* splitting of SiF₃N(CH₃)₂* into N(CH₃)₂* + SiF₃* on the mixed cobalt/silicon-terminated CoSi(100) surface: harmonic transition-state theory on optB88-vdW//rev-vdW-DF2 (remark: the same calculation in rev-vdW-DF2 missed its lab check on barriers; the saddle is mainly another motion than the bond's breaking) log10 k_f(200 °C) in s⁻¹ 6.3, log10 k_f(300 °C) in s⁻¹ 7.4, log10 k_f(400 °C) in s⁻¹ 8.1, reactive sticking coefficient at 300 °C (log10) -2.8
* Th segregated at the Σ5 (310)[001] symmetric tilt grain boundary in fcc Ir, 0.94 nm² per solute atom: RPBE (remark: only its sign in r2SCAN was checked against measurements) Rice-Wang strengthening energy per solute atom (positive = strengthening, negative = embrittling), solute left at its as-cleaved site -0.82 eV
* an isolated pair of neutral Ca and Y atoms, lowest electronic state found, the interaction energy over the bare nuclei's repulsion: scalar-relativistic r2SCAN (remark: not checked against measurements) interatomic screening function at 0.25 Å separation 0.187, interatomic screening function at 0.3 Å separation 0.147, interatomic screening function at 0.35 Å separation 0.120, interatomic screening function at 0.4 Å separation 0.0953, interatomic screening function at 0.45 Å separation 0.0760, interatomic screening function at 0.5 Å separation 0.0620
* bilayer of a-HfO₂ on top of a-SiO₂, O atom (bonded to 1 Si at 1.65 Å and 2 Hf at 2.14 to 2.32 Å; 2.3 Å from the defect's centre; 1.2 Å into the amorphous HfO2 from the interface) at an O vacancy (charge +2; 2.7 Å into the amorphous HfO2 from the interface) in a stack: r2SCAN ΔSCF on HSE06 geometries (remark: atoms' shifts narrowly missed their lab check; one small model of the interface; includes a wider rearrangement of the stack) O 1s core-level shift with respect to the mean binding energy in the interior of a-HfO₂ without the defect 2.06 eV
* BaPdSn₃ [#107], r2SCAN-relaxed structure: r2SCAN + spin-orbit coupling + Boltzmann transport with a constant mean free path (remark: not checked against measurements) three-axis-averaged transverse orbital Δρ/ρ(0) at Bℓ = 100 T nm (ℓ the mean free path) 2.0 %, three-axis-averaged transverse orbital Δρ/ρ(0) at Bℓ = 1000 T nm (ℓ the mean free path) 51 %, orbital magnetoresistance with field parallel to current (average of three axes, B times mean free path = 100 T nm) 1.2 %, orbital magnetoresistance with field parallel to current (average of three axes, B times mean free path = 1000 T nm) 20 %
* one Pd atom on free-standing pristine monolayer 1H-WSe2, at 4% biaxial tension, where it lands: r2SCAN+rVV10 (remark: this method missed its lab check) perpendicular distance from the mid-plane of the sheet 2.80 angstrom
* gaseous SiPhF2, name: difluoro(phenyl)silicon: ωB97M-V//ωB97X-D3(BJ) energy change on structural relaxation of the cation after vertical ionization -1.30 eV, change in anion energy upon geometry optimization from the neutral structure -0.68 eV
* aluminum nitride (AlN), As_{Al} defect, N_defect = 1e20 cm^-3, charge state +2, free-carrier scattering omitted: r2SCAN + T-matrix and Boltzmann transport (remark: this method missed its lab check on dopants that give free carriers; the defect's scattering is probably a little low) phonon thermal conductivity normal to the c-axis at 300 K 183 W m-1 K-1, lattice contribution to the thermal conductivity in the c direction at 300 K 175 W m-1 K-1
* H–Si(100)(2×1) with one Si–H bond per dimer atom, C atom (in C5H13AlO; bonded to H, O and 2 C) of reacted AlMe2(OiPr) (inserted into a surface Si-Si bond), adsorbed at a surface density of 0.85 × 10¹⁴ per cm²: HSE06 ΔSCF on r2SCAN+rVV10 geometries (remark: its lab check passed, but had no case like this; other products may be lower; less sure, as electrons probably drifted into a level that the hole pulls down) carbon 1s ionisation energy referred to the adsorbate-free surface's vacuum level after calibration against a single measured line 291.90 eV
* B at the Rh Σ11 (113) symmetric tilt GB with [11̄0] tilt axis (fcc), 0.84 nm² per solute atom: RPBE (remark: the same calculation in r2SCAN missed its lab check) minimum segregation energy over all sites, relative to an interstitial site in bulk Rh (negative if bound) -0.76 eV
* ilmenite-type PrAlO3, stress-free: DFT-PBEsol (remark: not checked against measurements; the ilmenite-type cell's phonons weren't tested) excess energy over the perovskite form 1437.8 meV per formula unit
* quartz (silicon dioxide) [#154], Hg_{Si} defect, total magnetic moment 1 μB for q = -1 and 0 μB for q = -2, metastable configuration at q = -1: hybrid DFT (HSE06) ΔQ (-1/-2) 4.76 amu^½ Å, ΔR_max between charge states -1 and -2 0.53 angstrom